Computed values

crystal & system & functional & remark & mean cation–O bond length for 2-coordinate O on the positively polarized surface [angstrom] & average Bader charge of O_2c on the P+ surface [e] & mean cation–O bond length for 3-coordinate O on the positively polarized surface [angstrom] & average Bader charge of O_3c on the P+ surface [e] \\
\hline
Pca2_1 ZrO$_{2}$ (011) slab in vacuum (8 cation layers) & ε$_{biaxial}$ = -1.5%, bare slab, polar axis ∥ [001] & r²SCAN+rVV10 & not checked against measurements; it may have no barrier to the lower form; only metastable & 2.01 & -1.27 & 2.15 & -1.34 \\